{"compound": "L12 ScIr3", "space_group": "Pm-3m, no. 221", "method": "PBEsol+SOC", "Eliashberg coupling constant λ": 0.71, "Σλ_ν/λ for the three lowest phonon branches (ν = 1–3) [%]": 34, "superconducting transition temperature [K]": 4.7, "superconducting critical temperature Tc (anisotropic calculation) [K]": 4.9, "critical temperature Tc estimated with McMillan's equation [K]": 4.9, "critical temperature Tc estimated with the Allen–Dynes equation [K]": 5.1}
{"compound": "Y2BiSb", "space_group": "R-3m", "method": "PBEsol+SOC", "Eliashberg coupling constant λ": 0.13, "Σλ_ν/λ for the three lowest phonon branches (ν = 1–3) [%]": 27, "superconducting transition temperature [K]": 0.00, "superconducting critical temperature Tc (anisotropic calculation) [K]": 0.00, "renormalized Sommerfeld coefficient γ0(1 + λep) [mJ/(K² mol of formula units)]": 1.8, "total DOS at the Fermi level (both spins) [per eV per atom]": 0.17}
{"compound": "Lu5In3O", "space_group": "I4/mcm, no. 140", "method": "r²SCAN", "Eliashberg coupling constant λ": 0.11, "Σλ_ν/λ for the three lowest phonon branches (ν = 1–3) [%]": 8, "superconducting transition temperature [K]": 0.00, "superconducting critical temperature Tc (anisotropic calculation) [K]": 0.00, "renormalized Sommerfeld coefficient γ0(1 + λep) [mJ/(K² mol of formula units)]": 4.1, "total DOS at the Fermi level (both spins) [per eV per atom]": 0.17}
{"compound": "Li2AgIn", "space_group": "F-43m, no. 216", "method": "r²SCAN", "Eliashberg coupling constant λ": 0.41, "Σλ_ν/λ for the three lowest phonon branches (ν = 1–3) [%]": 50, "superconducting transition temperature [K]": 0.23, "superconducting critical temperature Tc (anisotropic calculation) [K]": 0.23, "critical temperature Tc estimated with McMillan's equation [K]": 0.29, "critical temperature Tc estimated with the Allen–Dynes equation [K]": 0.30}